Computed values

Task: estimate the r2SCAN meta-GGA result for InGa₃O₆ in R3̄.
Answer: formation energy per atom -1.96 eV atom⁻¹

Task: estimate the r2SCAN meta-GGA result for Si8H3Br3 in P63.
Answer: formation energy per atom -0.18 eV atom⁻¹